Computed values

Task: estimate the DFT-LDA result for LiZr2S4 (space group P2/m).
Answer: depth of absorption at 30.4 nm by TDDFT 18.6 nm, depth of absorption at 58.4 nm by TDDFT 17.5 nm, reflectance at 30.4 nm by TDDFT 0.83 %, reflectance at 58.4 nm by TDDFT 10.8 % and depth of absorption at 30.4 nm over that at 58.4 nm 1.1

Q: What does DFT-LDA give for Ra2MgCl6 (radium magnesium chloride) (space group Fm-3m, #225)?
A: The depth of absorption at 30.4 nm by TDDFT is 147.9 nm, the depth of absorption at 58.4 nm by TDDFT is 7.3 nm, the reflectance at 30.4 nm by TDDFT is 0.37 %, the reflectance at 58.4 nm by TDDFT is 20.2 % and the depth of absorption at 30.4 nm over that at 58.4 nm is 20.3.

Task: estimate the DFT-LDA result for the Ir-Be-Al compound IrBeAl (space group P4/nmm, #129).
Answer: depth of absorption at 30.4 nm by TDDFT 24.6 nm, depth of absorption at 58.4 nm by TDDFT 9.7 nm, reflectance at 30.4 nm by TDDFT 0.83 % and reflectance at 58.4 nm by TDDFT 19.5 %

Task: estimate the DFT-LDA result for MoTcB2C (space group P63mc).
Answer: depth of absorption at 30.4 nm by TDDFT 13.1 nm, depth of absorption at 58.4 nm by TDDFT 5.7 nm, reflectance at 30.4 nm by TDDFT 1.12 % and reflectance at 58.4 nm by TDDFT 37.9 %

Q: What does r2SCAN meta-GGA give for AlCrO3 (space group R3c)?
A: The depth of absorption at 30.4 nm by TDDFT is 15.8 nm, the depth of absorption at 58.4 nm by TDDFT is 5.3 nm, the reflectance at 30.4 nm by TDDFT is 1.21 % and the reflectance at 58.4 nm by TDDFT is 18.1 %.

Task: estimate the r2SCAN meta-GGA result for Tc5Si3 (technetium silicide) (space group I4/mcm, #140).
Answer: depth of absorption at 30.4 nm by TDDFT 23.4 nm, depth of absorption at 58.4 nm by TDDFT 6.7 nm, reflectance at 30.4 nm by TDDFT 0.27 % and reflectance at 58.4 nm by TDDFT 37.6 %

Task: estimate the r2SCAN meta-GGA result for spinel CuIr2S4.
Answer: depth of absorption at 30.4 nm by TDDFT 31.1 nm, depth of absorption at 58.4 nm by TDDFT 8.7 nm, reflectance at 30.4 nm by TDDFT 0.68 % and reflectance at 58.4 nm by TDDFT 18.5 %

Task: estimate the DFT-LDA result for MoC (molybdenum carbide) (space group I41md, #109).
Answer: depth of absorption at 30.4 nm by TDDFT 9.6 nm, depth of absorption at 58.4 nm by TDDFT 5.0 nm, reflectance at 30.4 nm by TDDFT 1.65 % and reflectance at 58.4 nm by TDDFT 33.1 %

Task: estimate the DFT-LDA result for VRhSi (vanadium rhodium silicide) (space group Pnma, #62).
Answer: depth of absorption at 30.4 nm by TDDFT 15.5 nm, depth of absorption at 58.4 nm by TDDFT 9.0 nm, reflectance at 30.4 nm by TDDFT 0.67 % and reflectance at 58.4 nm by TDDFT 18.6 %

Q: What does DFT-LDA give for Li5S2Cl (space group P3m1, #156)?
A: The depth of absorption at 30.4 nm by TDDFT is 658.4 nm, the depth of absorption at 58.4 nm by TDDFT is 23.7 nm, the reflectance at 30.4 nm by TDDFT is 0.10 %, the reflectance at 58.4 nm by TDDFT is 4.2 % and the depth of absorption at 30.4 nm over that at 58.4 nm is 27.8.

Q: What does DFT-LDA give for Os2BeB (osmium beryllium boride) (space group P-6m2, #187)?
A: The depth of absorption at 30.4 nm by TDDFT is 22.9 nm, the depth of absorption at 58.4 nm by TDDFT is 5.0 nm, the reflectance at 30.4 nm by TDDFT is 1.41 % and the reflectance at 58.4 nm by TDDFT is 37.1 %.

Task: estimate the DFT-LDA result for rhombohedral perovskite CsGeCl3.
Answer: depth of absorption at 30.4 nm by TDDFT 171.7 nm, depth of absorption at 58.4 nm by TDDFT 15.0 nm, reflectance at 30.4 nm by TDDFT 0.30 %, reflectance at 58.4 nm by TDDFT 6.5 % and depth of absorption at 30.4 nm over that at 58.4 nm 11.5